First-principles data

Crystal, Space group, Method, Volume V from ML-potential-only geometry optimization [Å^3/atom], Formation energy after relaxation with a machine-learned potential only [eV per atom], ΔE_hull from MLFF-only structural relaxation [meV per atom]
ZrCr4As2, P42/mnm, "a learned potential, which relaxed it where DFT didn't", 14.19, -0.324, 121
LaBC2N2, R-3m, "a learned potential, which relaxed it where DFT didn't", 12.12, -0.190, 801